amorphous mixed oxide of indium, gallium and zinc in the atomic proportions 2:1:2, In atom (bonded to 6 O; 3.74 Å from the defect) at interstitial H (charge -1; as a hydroxyl; nearest metals In at 2.6 Å, Zn at 2.6 Å, Zn at 2.6 Å, In at 2.7 Å and In at 2.8 Å) by HSE06 on r2SCAN geometries (remark: such values missed their lab check, which had only other elements; a learned potential made the glass; it may ionize in a larger cell; metals trap two of the electrons, and in HSE06 such forms are almost never as stable as charge +1) => C_Q(¹¹⁵In) -120 MHz
clean Si<sub>0.5</sub>Ge<sub>0.5</sub>(100)-p(2×2) with buckled dimers, surface Si atom (bonded to Si and 2 Ge, and to Cl of the adsorbate; 0.6 Å below the adsorbate-free surface's top heavy atom) beside intact adsorbed Si2Cl6, surface coverage 0.82 nm⁻² by HSE06 ΔSCF on r2SCAN+rVV10 geometries (remark: its lab check passed, but had no case like this; one random arrangement of the alloy; at best metastable, as a reacted form is lower) => binding energy E<sub>b</sub> of the silicon 2p3/2 level with respect to the vacuum level of the surface without adsorbates (calibrated to one measured line) 105.01 eV, binding energy offset of the silicon 2p3/2 photoemission peak from the substrate's own peak 0.78 eV
amorphous In-Ga-Zn oxide (In:Ga:Zn = 2:1:3), Zn atom (bonded to 4 O; 2.40 Å from the defect) at an O vacancy (charge +2; the missing O was bonded to 2 Ga and 2 Zn; nearest metals Ga at 1.9 Å, Zn at 2.4 Å, Ga at 2.4 Å, Zn at 2.5 Å and Zn at 3.6 Å) by DFT-r2SCAN (remark: such values missed their lab check; a learned potential made the glass; includes a lasting rearrangement of the glass) => nuclear quadrupole coupling constant C_Q of ⁶⁷Zn -21.1 MHz, quadrupole asymmetry parameter η 0.33
a-La<sub>2</sub>Si<sub>2</sub>O<sub>7</sub>, one H2 molecule by r2SCAN on r2SCAN+rVV10 geometries (remark: not checked against measurements; a learned potential made the glass) => median lowest-site insertion energy E<sub>ins</sub> (5 cells, free-gas reference, negative = bound) 0.03 eV
bare Rh(111) surface, band of the antisymmetric Rh-C stretch of C bonded to O and three Rh (mixed with the skeletal bend at C bonded to O and three Rh; skeletal bend at Rh bonded to C and 9 Rh; 2 modes per cell) at the reacting site after the step CoCp(CO)2 → Co(C5H5)(CO)* + CO*, 1.0 nm² surface cell by r2SCAN+rVV10 (remark: not checked against measurements; the product may have lower forms) => IR intensity per cell with the field normal to the surface 0.0 km/mol
Si(001)-2×1 surface without adsorbates, band of the bend of GeH bonded to three Si (2 modes per cell) at the reacting site after the step H2O(g) → OH* + H* (at the two atoms of one dimer (bare Si and bare Ge)), 2.4 nm² surface cell by r2SCAN+rVV10 (remark: the product may have lower forms) => intensity-weighted harmonic frequency ΣI_iω_i/ΣI_i 567 1/cm, ν̃_harm with H replaced by ²H 404 1/cm
gaseous AsH(NEt2)2, name: bis(diethylamino)arsine by ωB97M-V//ωB97X-D3(BJ) (remark: not checked against measurements; the ion is at best metastable) => adiabatic EA -0.57 eV, VDE of the anion 0.95 eV
clean (-111) surface of monoclinic ZrO<sub>2</sub>, ordered monolayer of the carboxylic acid C12H24O3 (R-COOH → RCOO* + H*, R = 11-hydroxyundecyl, H* on a surface anion), grafting density 2.25 molecules/nm², 1 per simulation cell by BEEF-vdW on rev-vdW-DF2 geometries (remark: this kind of calculation missed its lab check; such changes were mostly too negative) => work function shift relative to the uncoated surface, from the vacuum potential step in the absence of band bending -1.91 eV
clean InP(110) surface, reaction Zn(CH3)2(g) → ZnCH3* + CH3* (dissociative adsorption; ZnCH3 goes to the P atom and CH3 to the In atom) at two top atoms that face each other across a trough (bare In and bare P), 1.47 nm² supercell by RPBE//r2SCAN+rVV10 (remark: not checked against measurements) => ΔE<sub>ads</sub> before reaction (negative if bound) 0.31 eV, reaction energy from separated reactants to product -0.04 eV
a-GaZnO (Ga:Zn = 1:2), Ga atom (with a share of the trapped electrons; neighbours O at 1.94, 1.94 and 2.02 Å; nearest metal Zn at 2.43 Å; 1.6 Å from the defect) at an O vacancy holding one H (charge -1; as H on metal; the missing O was bonded to 1 Ga and 2 Zn; nearest metals Zn at 1.5 Å, Ga at 1.6 Å, Zn at 1.9 Å, Ga at 3.2 Å and Zn at 3.2 Å) by r2SCAN ΔSCF (remark: not checked against measurements; a learned potential made the glass; metals trap two of the electrons, and in HSE06 such forms are almost never as stable as charge +1; without the cell's charged background, about 0.2 eV higher per unit of positive charge) => Ga 2p binding energy relative to the average for gallium in the defect-free film -0.62 eV
gas-phase dissociation AlMe(dmae) → Al(dmae) + CH3, dmae: 2-dimethylaminoethoxo by CCSD(T)//ωB97X-D3(BJ) (remark: not checked against measurements) => ΔE<sub>diss</sub>(0 K) 1.81 eV
amorphous In-Ga-Zn oxide (In:Ga:Zn = 10:1:1), Zn atom (bonded to 4 O; 3.66 Å from the defect) at an O vacancy holding one H (charge -1; as H on metal; the missing O was bonded to 3 In and 1 Zn; nearest metals In at 2.1 Å, In at 2.1 Å, Zn at 2.2 Å, In at 2.6 Å and Zn at 3.7 Å) by DFT-r2SCAN (remark: not checked against measurements; a learned potential made the glass; it may ionize in a larger cell; metals trap two of the electrons, and in HSE06 such forms are almost never as stable as charge +1; without the cell's charged background, about 0.2 eV higher per unit of positive charge; with the core hole its sign may differ) => ΔE<sub>B</sub>(Zn 1s, initial state) with respect to the pristine-film Zn average 0.23 eV, Zn 1s binding energy shift in the initial-state approximation, relative to the same atom without the defect -0.09 eV
an intermediate of the gas-phase ligand exchange Ir(Me-amd)(CO)2 + AlCl3 → IrCl(CO)2 + Al(Me-amd)Cl2, singlet, with both the old and the new bonds; Me-amd: N,N'-dimethylacetamidinate by ωB97X-D3(BJ) => S − ΣS(free reactants) at 298 K, 1 bar -197.2 J/(mol K), length of the additional Ir-Al bond between the two reactants 2.93 Å, Mayer bond order of the extra iridium–aluminum bond connecting the two reactant fragments 0.15, Hirshfeld fragment charge (first reactant) 0.21 e
amorphous mixed oxide of indium, gallium and zinc in the atomic proportions 4:1:1, O atom (bonded to 4 In; 2.59 Å from the defect) at an O vacancy (charge +2; the missing O was bonded to 3 In and 2 Zn; nearest metals In at 2.3 Å, Zn at 2.5 Å, In at 2.5 Å, Zn at 2.5 Å and In at 2.6 Å) by DFT-r2SCAN (remark: such values missed their lab check; a learned potential made the glass; includes a lasting rearrangement of the glass) => electric quadrupole coupling constant C_Q of the O-17 nucleus 3.73 MHz, quadrupole asymmetry parameter η 0.23
Al(C<sub>2</sub>H<sub>5</sub>)Cl<sub>2</sub> adsorbed on the Al/Cu-terminated (001) surface of η2-CuAl, indexed with b < c < a by optB88-vdW//rev-vdW-DF2 (remark: the same calculation in rev-vdW-DF2 missed its lab check) => adsorption energy E<sub>ads</sub> (negative = bound) -2.22 eV, ΔE<sub>f</sub> [Al(s), CH<sub>4</sub>(g), HCl(g), H<sub>2</sub>(g) reference] -3.23 eV
the aqueous cleavage of the Si-O bond of Si(OH)F2-OSiH3 (a cluster model of SiO2) by water, 1 further explicit water, in pure water, associative path by ωB97M-V/SMD//B3LYP-D4 (remark: this method missed its lab check; in ωB97M-V/SMD it lies below a neighboring minimum, so is no barrier from that side) => Gibbs energy ΔG of transition state 3 (hydrogen transfer step) with respect to infinitely separated reactants at 25 °C 54.4 kJ/mol, fourth transition-state free energy with respect to infinitely separated reactants (silicon–oxygen bond cleavage, 25 °C) 38.6 kJ/mol